Calculated properties

Crystal	Symmetry	System	Functional	Remark	Result
luzonite-type In$_{0.25}$Ga$_{0.75}$N	-	evaluated at temperature T = 600 K	DFT-r2SCAN	-	frequency at 50% cumulative lattice thermal conductivity for 100 nm grains 147 cm-1; frequency at 90% cumulative lattice thermal conductivity for 100 nm grains 236 cm-1
gadolinium pyrosilicate (Gd$_{2}$Si$_{2}$O$_{7}$)	P4$_{1}$2$_{1}$2, #92	-	DFT-r2SCAN	-	root-mean-square displacement of gadolinium along the c axis at 298 K 0.067 Å; square root of the mean-square displacement (MSD) of Gd along an axis normal to c at 298 K 0.065 Å; root-mean-square displacement of silicon along the c axis at 298 K 0.066 Å; square root of the mean-square displacement (MSD) of Si along an axis normal to c at 298 K 0.062 Å; root-mean-square displacement of oxygen along the c axis at 298 K 0.086 Å; square root of the mean-square displacement (MSD) of O along an axis normal to c at 298 K 0.084 Å
La$_{2}$O$_{5}$Sn	Pbam, #55	electron carriers	r2SCAN+SOC	-	Seebeck coefficient at 900 K and a carrier concentration of 1e+18 cm⁻³ -547 μV/K; Seebeck coefficient at 900 K and a carrier concentration of 1e+19 cm⁻³ -351 μV/K; Seebeck coefficient at 900 K and a carrier concentration of 1e+20 cm⁻³ -177 μV/K; Seebeck coefficient at 900 K and a carrier concentration of 1e+21 cm⁻³ -72 μV/K
LiN$_{8}$NdP$_{4}$	Pnma, #62	evaluated at temperature T = 300 K	DFT-r2SCAN	-	κ$_{ph}$ 9.3 W/mK; κ$_{L}$ (isotopically pure) 9.6 W/mK; lattice thermal conductivity at a crystallite size of 100 nm 4.9 W/mK; phonon thermal diffusivity 4.4 mm²/s; heat capacity at constant volume (C$_{v}$) 2.10 MJ/(m³ K); heat-capacity-weighted anharmonic phonon linewidth as a percentage of frequency 0.78
Y2ZnS4	Fd-3m	electrons	r2SCAN+SOC	-	Seebeck coefficient at 600 K and a carrier concentration of 1e+18 cm⁻³ -418 μV/K; Seebeck coefficient at 600 K and a carrier concentration of 1e+19 cm⁻³ -227 μV/K; Seebeck coefficient at 600 K and a carrier concentration of 1e+20 cm⁻³ -80 μV/K
Sr4BiO7	P21	-	r2SCAN and HSE06	signs depend on the cell's orientation	piezoelectric stress coefficient e$_{34}$ -0.04 C/m2; piezoelectric stress coefficient e$_{36}$ -0.08 C/m2
GeSSe$_{3}$Zr	Cmc2$_{1}$, #36	p-type transport	HSE06+SOC	-	Seebeck coefficient at 300 K and a carrier concentration of 1e+18 cm⁻³ 422 μV/K; Seebeck coefficient at 300 K and a carrier concentration of 1e+19 cm⁻³ 230 μV/K; Seebeck coefficient at 300 K and a carrier concentration of 1e+20 cm⁻³ 81 μV/K; Seebeck coefficient at 300 K and a carrier concentration of 1e+21 cm⁻³ 23 μV/K
ordered GaSb$_{0.75}$As$_{0.25}$	I$\bar{4}$2m, #121	p-type transport	r2SCAN+SOC	The undoped crystal's own electrons and holes change the coefficient by 10 μV/K or more up to 10¹⁸ per cm³ at 600 K and up to 10¹⁹ at 900 K, and the second set's often at heavier doping and lower temperature too. Those values, of which some even have their sign reversed, hang on the gap, and on giving electrons and holes the same relaxation time. r2SCAN usually makes a gap too narrow. HSE06 gives these bands a gap of 0.73 eV	Seebeck coefficient at 600 K and a carrier concentration of 1e+18 cm⁻³ 268 μV/K; Seebeck coefficient at 600 K and a carrier concentration of 1e+19 cm⁻³ 300 μV/K; Seebeck coefficient at 600 K and a carrier concentration of 1e+20 cm⁻³ 137 μV/K; Seebeck coefficient at 600 K and a carrier concentration of 1e+21 cm⁻³ 55 μV/K
HfS$_{6}$Zr$_{2}$	C2/m, #12	evaluated at temperature T = 300 K	r2SCAN+rVV10	-	a-axis lattice thermal conductivity 3.8 W/mK; κ$_{ph}$ ∥ b 11 W/mK; lattice thermal conductivity along the c axis 6.5 W/mK
SiBPN4	R3	-	DFT-r2SCAN	-	maximum longitudinal piezoelectric stress coefficient 0.20 C/m2; effective d$_{33}$ along the optimum direction 1.1 pC/N; maximum piezoelectric strain constant in shear 2.6 pC/N; hydrostatic d coefficient magnitude 0.3 pC/N; longitudinal piezoelectric g constant maximised over direction 19.7 mV m/N; largest squared thickness coupling factor 0.2 %
AgK$_{2}$Sb	Cmcm, #63	-	r2SCAN+SOC	The undoped crystal's own electrons and holes change the coefficient by 10 μV/K or more up to 10¹⁸ per cm³ at 900 K, and the second set's often at heavier doping and lower temperature too. Those values hang on the gap, and on giving electrons and holes the same relaxation time. r2SCAN usually makes a gap too narrow. HSE06 gives these bands a gap of 1.67 eV	S$_{a}$ (undoped, 900 K) -580 μV/K; Seebeck tensor component S$_{bb}$ at 900 K without doping -378 μV/K; intrinsic Seebeck coefficient along the c axis at 900 K -733 μV/K
cubic strontium germanate	-	electron carriers	HSE06+SOC	-	Seebeck coefficient at 600 K and a carrier concentration of 1e+18 cm⁻³ -378 μV/K; Seebeck coefficient at 600 K and a carrier concentration of 1e+19 cm⁻³ -190 μV/K; Seebeck coefficient at 600 K and a carrier concentration of 1e+20 cm⁻³ -59 μV/K
B$_{2}$F$_{2}$O$_{3}$Sn	P31m, #157	-	DFT-r2SCAN	-	ΔE$_{f}$ -2.52 eV/atom
Al$_{7}$N$_{8}$Y	Cm, #8	p-type transport	r2SCAN+SOC	The holes are so heavy that they may hop rather than move in bands, which the calculation assumes	Seebeck coefficient at 900 K and a carrier concentration of 1e+18 cm⁻³ 836 μV/K; Seebeck coefficient at 900 K and a carrier concentration of 1e+19 cm⁻³ 637 μV/K; Seebeck coefficient at 900 K and a carrier concentration of 1e+20 cm⁻³ 439 μV/K; Seebeck coefficient at 900 K and a carrier concentration of 1e+21 cm⁻³ 241 μV/K
BaHfN$_{2}$	P4/nmm, #129	-	r2SCAN+SOC	-	S (undoped, 900 K) -385 μV/K
Cs4Cu3F10	C2	-	DFT-r2SCAN	-	vibrational free energy at 50 K 35 meV per atom; vibrational free energy at 100 K 31 meV per atom; vibrational free energy at 200 K 10 meV per atom; vibrational free energy at 298 K -20 meV per atom; vibrational free energy at 600 K -156 meV per atom; vibrational free energy at 1000 K -394 meV per atom
Ag$_{3}$F$_{3}$MoO$_{3}$	R3, #146	p-type transport	r2SCAN+SOC	-	Seebeck coefficient at 600 K and a carrier concentration of 1e+18 cm⁻³ 782 μV/K; Seebeck coefficient at 600 K and a carrier concentration of 1e+19 cm⁻³ 584 μV/K; Seebeck coefficient at 600 K and a carrier concentration of 1e+20 cm⁻³ 386 μV/K; Seebeck coefficient at 600 K and a carrier concentration of 1e+21 cm⁻³ 190 μV/K
ordered Ga$_{0.5}$Al$_{1.5}$O$_{3}$	P$\bar{1}$, #2	-	DFT-r2SCAN	-	average linear coefficient of thermal expansion (CTE) at 200 K 3.0 ppm/K; average linear coefficient of thermal expansion (CTE) at 300 K 4.6 ppm/K; average linear coefficient of thermal expansion (CTE) at 400 K 5.6 ppm/K; average linear coefficient of thermal expansion (CTE) at 500 K 6.2 ppm/K; average linear coefficient of thermal expansion (CTE) at 700 K 6.8 ppm/K; average linear coefficient of thermal expansion (CTE) at 1000 K 7.1 ppm/K
ZnIn2Te3S	P1	at 300 K	r2SCAN+rVV10	-	median free path of the heat carriers 79 nm; median heat-carrier speed 1.7 km s⁻¹; median relaxation time of heat-carrying phonons 41 ps
Li$_{2}$O$_{6}$SnTe	Pnn2, #34	-	DFT-HSE06	-	high-frequency dielectric constant 3.41; index of refraction (n) 1.85; optical anisotropy Δn 0.122; sub-bandgap reflectance 0.088; α$_{e}$ 11.6 Å³ per formula unit
ilmenite sodium bismuthate	R$\bar{3}$, #148	p-type transport	r2SCAN+SOC	The undoped crystal's own electrons and holes change the coefficient by 10 μV/K or more up to 10¹⁸ per cm³ at 900 K, and the second set's often at heavier doping and lower temperature too. Those values hang on the gap, and on giving electrons and holes the same relaxation time. r2SCAN usually makes a gap too narrow. HSE06 gives these bands a gap of 2.66 eV; The holes are so heavy that they may hop rather than move in bands, which the calculation assumes	Seebeck coefficient at 300 K and a carrier concentration of 1e+18 cm⁻³ 840 μV/K; Seebeck coefficient at 300 K and a carrier concentration of 1e+19 cm⁻³ 642 μV/K; Seebeck coefficient at 300 K and a carrier concentration of 1e+20 cm⁻³ 443 μV/K; Seebeck coefficient at 300 K and a carrier concentration of 1e+21 cm⁻³ 246 μV/K
CuGaNiPt	Pmmm, #47	-	DFT-r2SCAN	-	a-axis resistivity at 300 K 9.4 uOhm cm; electrical resistivity along the b axis at 300 K 16 uOhm cm; ρ$_{c}$(300 K) 12 uOhm cm
CoO$_{4}$Zn$_{2}$	P4$_{1}$22, #91	-	r2SCAN+U and HSE06	-	centre of the most intense infrared absorption band 544 cm-1; infrared intensity I$_{IR}$ of the strongest IR-active phonon 1100 km/mol; IR intensity summed over all modes 4228 km/mol; highest polar longitudinal optical phonon frequency 687 cm-1
O$_{8}$SnZr$_{3}$	P$\bar{4}$3m, #215	-	DFT-r2SCAN	signs depend on the cell's orientation	Pockels tensor component r$_{41}$ (electronic part) 0.74 pm/V
double perovskite calcium orthotellurate	-	-	DFT-r2SCAN	-	average linear thermal expansivity at T = 300 K 9.0 ppm/K; average linear CTE (300–1000 K) 10.5 ppm/K; α$_{L}$ (full QHA, 300 K) 9.4 ppm/K; Gruneisen constant at 300 K 1.33; rate of pressure rise with temperature at constant volume at 300 K 3.3 MPa/K; ZPE-induced relative change in equilibrium volume 0.78 % of volume
Ca$_{6}$FNSi$_{2}$	Fm$\bar{3}$m, #225	-	HSE06+SOC	-	undoped Seebeck coefficient at 300 K in the density-of-states scattering model -386 μV/K; undoped Seebeck coefficient at 600 K in the density-of-states scattering model -178 μV/K; undoped Seebeck coefficient at 900 K in the density-of-states scattering model -113 μV/K
GeO$_{6}$SrTe	P312, #149	-	DFT-r2SCAN	-	highest polar longitudinal optical phonon frequency 741 cm-1
Be$_{2}$O$_{7}$Rb$_{2}$Si$_{2}$	Pnn2, #34	electron carriers	HSE06+SOC	-	Seebeck coefficient at 600 K and a carrier concentration of 1e+18 cm⁻³ -492 μV/K; Seebeck coefficient at 600 K and a carrier concentration of 1e+19 cm⁻³ -296 μV/K; Seebeck coefficient at 600 K and a carrier concentration of 1e+20 cm⁻³ -122 μV/K
Y4C3	I-43d	-	DFT-r2SCAN	-	centre of the most intense infrared absorption band 250 cm-1; infrared intensity I$_{IR}$ of the strongest IR-active phonon 6298 km/mol; IR intensity summed over all modes 16181 km/mol; highest polar longitudinal optical phonon frequency 583 cm-1
GeN$_{4}$SiZn$_{2}$	I$\bar{4}$, #82	-	DFT-r2SCAN	without LO-TO splitting	top zone-centre optical mode 835 cm-1
CaNa$_{2}$O$_{12}$P$_{4}$	P4/nbm, #125	-	DFT-r2SCAN	-	root-mean-square displacement of oxygen along the c axis at 298 K 0.093 Å; square root of the mean-square displacement (MSD) of O along an axis normal to c at 298 K 0.094 Å
LaO$_{4}$ScSr	Cmc2$_{1}$, #36	electron carriers	r2SCAN+SOC	-	Seebeck coefficient at 900 K and a carrier concentration of 1e+18 cm⁻³ -688 μV/K; Seebeck coefficient at 900 K and a carrier concentration of 1e+19 cm⁻³ -490 μV/K; Seebeck coefficient at 900 K and a carrier concentration of 1e+20 cm⁻³ -295 μV/K; Seebeck coefficient at 900 K and a carrier concentration of 1e+21 cm⁻³ -126 μV/K